* monoclinic Na2Ni2O12S3 [C2/c]: r2SCAN+U ΔH_f -1.70 eV atom⁻¹
* tetragonal Fe3K4MnO8 [P-4]: HSE06 ΔH_f -1.76 eV atom⁻¹
* tetragonal CaCl2F8 [P4/mcc]: r2SCAN+rVV10 ΔH_f -1.66 eV atom⁻¹
* orthorhombic Rh2RuTe6 [Pbca]: r2SCAN+rVV10 ΔH_f -0.43 eV atom⁻¹
* OsVO4 [I41md]: r2SCAN+U bulk modulus K 234 GPa
* MgInSiN3 [C2221]: r²SCAN computed VBM–CBM gap 2.34 eV
* Mn3InAl5 [Cmcm]: r²SCAN volume per atom 15.7 Å3/atom
* hollandite-type MnO2: r²SCAN calculated density 4.32 g cm⁻³, energy relative to competing phases 15 meV/atom, cohesive energy 4.96 eV atom⁻¹ [observed: density = 4230 kg/m³ (cryptomelane, α); MnO2 (phase not stated): cohesive energy = 4.5 eV per atom]
* monoclinic GeY4 [P2_1/c]: r²SCAN (remark: the magnetic order is undecided) magnetization M 0.36 μB/atom
* hexagonal S7W3 [P6_3cm]: r2SCAN+rVV10 calculated density 6.24 g cm⁻³, energy relative to competing phases 139 meV/atom, cohesive energy 5.36 eV atom⁻¹
* BiSnGeO5 [I41]: r2SCAN+rVV10 volume per atom 12.4 Å3/atom
* monoclinic Al4Ge3Se4Si [Pm]: r2SCAN+rVV10 modulus of elasticity in shear 23 GPa, Young's modulus E 58 GPa
* calcite-type SrCO3 [R-3c]: r²SCAN calculated density 3.40 g cm⁻³, energy relative to competing phases 53 meV/atom, cohesive energy 6.00 eV atom⁻¹ [observed: SrCO3 (strontianite, Pnma): density = 3.72 g/cm³ (298 K)]
* CaRu2O5 [P21/c]: r²SCAN ΔH_f -1.69 eV atom⁻¹
* CaTiN2 [Pmmn]: AFQMC on cohesion (against r2SCAN) ΔE_coh (AFQMC − DFT) -0.22 eV atom⁻¹
* monoclinic Ge2P2Zn [P2]: r2SCAN+rVV10 calculated density 4.46 g cm⁻³, energy relative to competing phases 16 meV/atom, cohesive energy 3.59 eV atom⁻¹